DFT results

monoclinic Cr-Pd-Au compound CrPd3Au in C2/c, #15 / r2SCAN (remark: not the ground state) / net spin moment 0.76 Bohr magnetons per atom
tetragonal Fe-Co-Pt-Ni compound FeCoPt4Ni2 in I4/mmm, #139, (100) face, film thickness 5.7 Å / HSE06 (remark: doubtful: the cells may be in different spin or electronic states, so their differences needn't come from the stated change) / net spin moment 1.21 Bohr magnetons per atom
tetragonal Sc-Ag-Cu compound Sc4AgCu in P4/mmm, #123 / vdW-DF-cx / net spin moment 0.00 Bohr magnetons per atom
tetragonal sodium molybdenum indium fluoride (NaMoIn2F6) in P4/mmm, #123 / PBEsol / net spin moment 0.30 Bohr magnetons per atom
Zr6MnBi2 in P-62m / vdW-DF-cx / net spin moment 0.03 Bohr magnetons per atom
MoGeO4 in I41md, (110) surface, 6.8 Å film / MS1 / net spin moment 0.00 Bohr magnetons per atom
tetragonal Ta-Co-Ni compound TaCoNi in I4mm, #107 / PBEsol+SOC / net spin moment 0.10 Bohr magnetons per atom
orthorhombic zirconium vanadium nitride (Zr2VN3) in Immm, #71, (010) face, film thickness 6.7 Å / PBEsol / net spin moment 0.04 Bohr magnetons per atom
hexagonal zirconium iron silicide (Zr2Fe3Si) in P63/mmc, #194 / r2SCAN / net spin moment 0.73 Bohr magnetons per atom
orthorhombic iron iridium boride (FeIrB) in Fdd2, #43, (010) face, film thickness 9.7 Å / PBEsol / net spin moment 0.84 Bohr magnetons per atom
monoclinic MnBSi in P21/m, #11, (010) face, film thickness 5.7 Å / r2SCAN (remark: doubtful) / net spin moment 0.25 Bohr magnetons per atom
monoclinic Ir-Ni compound IrNi5 in Cm, #8, (010) face, film thickness 3.8 Å / r2SCAN (remark: doubtful: the cell isn't fully relaxed) / net spin moment 0.97 Bohr magnetons per atom
SrFeB in P4/nmm, (100) surface, 7.4 Å film / HSEsol / net spin moment 0.77 Bohr magnetons per atom
L12 FeNi3 in Pm-3m, #221 / LDA / net spin moment 1.20 Bohr magnetons per atom [lab value: saturation moment per atom = 1.22 μB (single crystal, 300 K, atomically ordered, volume magnetization)]
tetragonal iron germanide (Fe2Ge) in I4/mmm, #139, (001) face, film thickness 11.6 Å / r²SCAN+rVV10 / net spin moment 1.76 Bohr magnetons per atom
tetragonal titanium vanadium oxide (TiVO4) in I41md, #109 / LDA / net spin moment 0.17 Bohr magnetons per atom
Mn3Rh2Pt in P-3m1, (10-10) surface, 11.1 Å film / HSE06 / net spin moment 2.44 Bohr magnetons per atom
rhombohedral Ru-Ir-Co compound Ru2IrCo4 in R3m, #160, (11-20) face, film thickness 5.2 Å / PBEsol / net spin moment 0.92 Bohr magnetons per atom
trigonal Ni-Pt compound NiPt in P3m1, #156, (11-20) face, film thickness 4.0 Å / HSE06 / net spin moment 0.84 Bohr magnetons per atom
monoclinic MoVSe2Te2 in Pm, #6, ultrathin sheet, 2 ML / v2-sregTM / net spin moment 0.13 Bohr magnetons per atom
U2Ir2Sn in P4/mbm, (100) surface, 7.6 Å film / r2SCAN / net spin moment 0.89 Bohr magnetons per atom
tetragonal Mn-Fe compound MnFe4 in I4/mmm, #139 / PBEsol+SOC / net spin moment 1.87 Bohr magnetons per atom
rhombohedral Co-Pt-Ni compound CoPt2Ni4 in R3m, #160 / r2SCAN / net spin moment 0.82 Bohr magnetons per atom
titanium bismuth phosphide (Ti6Bi2P), (10-10) slab, ~12 Å thick, indexed on the ordered crystal's axes, outermost Ti replaced by Sc / HSE06 / net spin moment 0.26 Bohr magnetons per atom